Computed values

We ran DFT-HSE06 on an interstitial vanadium atom in diamond (carbon) (lowest-energy state along the hop path) (remark: the same calculation in r2SCAN missed its lab check) and found that its V$_{rel}$ (q = +1, E$_{F}$ = VBM) is 17.9 Å3 and its charge-state +1 relaxation volume, Fermi level pinned to the conduction band edge is 18.8 Å3.
We ran r²SCAN on r²SCAN+rVV10 geometries on one CO molecule in amorphous TiSi2O6 (at one cell's bottleneck, in a ring of 3 Ti, 4 Si and 7 O atoms, centred 2.13 Å from the nearest atom of the undisturbed glass, closest contact C to O 2.46 Å) (remark: not checked against measurements; a learned potential made the glass) and found that its activation energy for permeation, from the gas phase to the top of the easiest path through the glass is 1.36 eV.
We ran TASK on r²SCAN+rVV10 geometries on the HfN(110)/w-AlN(0001)/HfN(110) heterostructure under short-circuit boundary conditions (sharp-interface monodomain model, 8 cation planes, HfN (NaCl prototype, Fm-3m) strained to the film's in-plane cell) (remark: not checked against measurements) and found that its E$_{z}$ in the film (+z along the out-of-plane polarization) is -7.1 MV/cm.
We ran DFT-r2SCAN on cleavage along a (100) plane decorated with N interstitials in molybdenum [Im-3m] (2.52 N atoms/nm² (1 per 4 primitive surface cells), charge-neutral supercell, cleaved between atomic layers 1.58 Å apart) (remark: not checked against measurements; r2SCAN probably overstates the clean faces' magnetism) and found that its change in relaxed cleavage energy per nitrogen atom (energy of segregation from the crystal to the cleaved surface, negative means embrittlement) is -2.75 eV, its relative change in relaxed cleavage energy compared with the pristine crystal is -16.3 % and its relaxed work of separation W$_{sep}$ (both surfaces combined) is 5.70 J/m2.
We ran DFT-HSE06 on a defect pair of substitutional Mg on the Zr site and a vacancy on the O sublattice in monoclinic zirconia (charge +1, spin 1/2, on the O site with 3 Zr at a mean 2.09 Å, about C1 symmetry, nucleus: Mg with 6 O at 2.06 to 2.19 Å, part of the defect, 2.19 Å from the atom with the most spin) (remark: this charge is never the stable one) and found that its ²⁵Mg quadrupolar coupling constant C$_{Q}$ is -8.55 MHz, its asymmetry parameter of the electric-field-gradient (EFG) tensor is 0.62, its net spin within the atom's Voronoi cell is -0.003 electrons, its integrated s spin density inside the atomic PAW sphere is -0.001 electrons and its net p-electron spin within the atom's projector augmented-wave sphere is -0.001 electrons.
We ran r²SCAN molecular dynamics on the recoil ejection of Cu from the surface of Cu(100), with half a layer of Cl in fourfold hollows (c(2×2)) (kick along the outward normal to the Cu atom, which has 8 Cu-Cu and 2 Cu-Cl bonds to the surface and lies 1.66 Å below the highest atom, 1.01 nm² cell at 0 K) (remark: this method missed its lab check on differences between elements' cohesive energies; it passes close to another atom; from the kinematics of one elastic head-on hit from behind, so not a sputtering threshold) and found that its min. He ion impact energy for threshold recoil is 29.4 eV, its min. Ne ion impact energy for threshold recoil is 8.96 eV, its min. Ar ion impact energy for threshold recoil is 6.91 eV, its min. Kr ion impact energy for threshold recoil is 6.68 eV, its min. Xe ion impact energy for threshold recoil is 7.45 eV and its minimum incident electron energy to transfer the threshold recoil energy is 164 keV.
When the reaction H(g) + H* → H2(g) (abstraction by a radical) at a surface In atom on H-precovered InN(0001) (H adatoms at 0.75 per surface atom, 1.30 nm² cell) is calculated with r²SCAN+rVV10 (remark: this method missed its lab check on barriers; its electronic state is in doubt; no saddle was found), the overall kinetic barrier for reaction and desorption (largest cumulative climb between any state and a later one) is 0.16 eV.
We ran r²SCAN molecular dynamics on the recoil ejection of NH3 from the surface of (100)-oriented TiN with 16.8 × 10¹⁴ hydrogen atoms/cm² added to its bare surface (NH$_{3}$ with 1 N-Ti bond to the surface given 1.636 eV of translational energy straight out along the normal, its N starting 0.49 Å under the highest atom, single run in a 0.71 nm² cell at 0 K) (remark: may be off, as the trajectory didn't conserve energy well) and found that its maximum pull-back force F$_{max}$(NH$_{3}$) is 1.20 eV/Å, its Δz of NH$_{3}$ at F$_{max}$ is 0.48 angstrom, its ejection angle from the surface normal as the NH$_{3}$ clears the surface is 2 °, its in-plane centre-of-mass kinetic energy of the NH$_{3}$ group as it comes free is 0.00 eV, its internal kinetic energy E$_{kin}$,int of NH$_{3}$ on clearing the surface is 0.04 eV and its kinetic energy of the substrate when the NH$_{3}$ group clears the surface is 0.04 eV.
When substitutional As on the O site in bixbyite indium oxide [Ia-3] (net spin moment: 1 μB for charge +2, 0 μB for charge +1) is calculated with DFT-HSE06 (remark: it has rearranged away from the named sites; one charge is never the lowest (negative U)), the ΔQ (+2/+1) is 2.63 amu^½ Å and the peak atomic displacement for the +2/+1 charge-state pair is 0.12 angstrom.
When an O atom (bonded to 3 Ga; 2.80 Å from the defect) at interstitial H (charge -1; as H on metal; nearest metals Ga at 1.6 Å, Ga at 1.8 Å, Ga at 2.8 Å, Ga at 2.8 Å and Ga at 3.0 Å) in amorphous Ga2O3 is calculated with DFT-r2SCAN (remark: such values missed their lab check; a learned potential made the glass; usually not the lowest form at this charge; includes a lasting rearrangement of the glass), the ¹⁷O quadrupolar coupling constant C_Q is 4.89 MHz and the EFG tensor asymmetry is 0.18.
We ran r²SCAN on r²SCAN+rVV10 geometries on intact adsorbed MgCp2 on TaN(100) (cubic, clean, distorted) (at a coverage of 0.65/nm²) (remark: the thin slab distorts; the surface is metastable, as it has a lower form; partly dissociated, with a bond stretched by over 18%) and found that its Φ (with adsorbate) is 3.07 eV.
We ran LAK + defect scattering theory on a defect pair of an interstitial O atom and a vacancy on the Lu sublattice in Al$_{3}$Lu [Pm-3m] (remark: not checked against measurements) and found that its dilute-limit defect resistivity per at.% is 23.7 μΩ cm per at.%.
When an O interstitial defect near the Al$_{2}$SiO$_{5}$–GaN(0001) interface (5.4 Å into the GaN from interface 2, the N face, (000-1), of GaN against Al2SiO5, bonded to 4 Ga at charge +2, bonded to 3 Ga at charge -2) is calculated with DFT-HSE06 (remark: one site in one model; the defect moves or rebonds away from this site; this method missed its lab check), the isotropic hyperfine coupling constant A$_{iso}$ of the 14N nucleus with the most spin density, charge state +1 is 28.0 MHz.
We ran harmonic transition-state theory on RPBE//rev-vdW-DF2 on Cl loss from SiHCl$_{3}$* to give SiHCl$_{2}$* and Cl* on the Si-terminated (10-12) facet of NbSi$_{2}$ already carrying 16.3 F adatoms per nm² (A = 1.53 nm²) (remark: the surface itself rearranges; the layer has a lower arrangement that the search missed; the barrier may be too high, as the path starts above the reactants' lowest state; the layer rearranges into a higher form than its reference, and a lower one may exist; may include a further rebuilding of the surface; the reactant is unbound in this method, so this means little) and found that its log10 of the rate constant of the forward reaction in s⁻¹ at 200 °C is -48.1, its log10 of the rate constant of the forward reaction in s⁻¹ at 300 °C is -37.7 and its log10 of the rate constant of the forward reaction in s⁻¹ at 400 °C is -30.4.
When outdiffusion of atomic nitrogen at the aluminum/rhodium-terminated RhAl(110) surface (1.3 N atoms/nm², from the lowest-energy site at a depth of 2.15–4.3 Å to the lowest-energy site within 2.15 Å below the surface) is calculated with rev-vdW-DF2 (remark: not checked against measurements; not the effective barrier, as the route passes a lower minimum that would trap the atom), the transition-state energy relative to the initial state, excluding zero-point energy is 0.35 eV.
We ran rev-vdW-DF2 on the reaction ScCp2Cl* + H* → ScCp2* + HCl* on Al/Sc-terminated Al3Sc(111) precovered with 10.3 H per nm² (A = 2.03 nm²) (remark: the saddle has no imaginary mode on a rigid slab) and found that its transition-state Sc–Cl bond length for the bond being broken is 3.02 angstrom, its forming Cl-H bond distance at the TS is 1.38 angstrom, its net adsorbate charge at the transition state from Bader analysis is 0.35 e and its ZPE(TS) − ZPE(reactant state) is -0.02 eV.